We ran TM on AlB₄N₃P₂ (R3m) (remark: doubtful: it includes the strain energy of another functional's geometry) and found that its enthalpy of formation is -0.5 eV per atom.